Calculated properties

At the optB86b-vdW on r²SCAN geometries level, Mn diffusing by the vacancy mechanism in WC (P6̄m2) (on W's site, paired with a vacancy of W) (remark: the same calculation in r2SCAN missed its lab check) shows an E_a for diffusion at constant c_v of 3.73 eV. According to PBEsol on r²SCAN geometries, Ta migration by the vacancy mechanism in RuAl (Pm-3m) (on Al's site, paired with a vacancy of Al) (remark: the same calculation in r2SCAN missed its lab check; the vacancy wasn't relaxed in its final electronic state) has an E_a for diffusion at constant c_v of 4.10 eV. According to optB86b-vdW on r²SCAN geometries, Ag diffusing by the vacancy mechanism in MoN (Pnma) (on Mo's site, paired with a vacancy of Mo, axes b < c < a) (remark: the same calculation in r2SCAN missed its lab check; the perfect host can distort, which makes this less sure; a structure wasn't relaxed in its final electronic state) has an E_a for diffusion at constant c_v of 2.58 eV. At the DFT (r2SCAN) level, Hf diffusing by the vacancy mechanism in TiSi₂ (Fddd) (on Ti's site, paired with a vacancy of Ti, axes a < b < c) (remark: this method missed its lab check; an upper bound) shows an E_a for diffusion at constant c_v of 3.93 eV.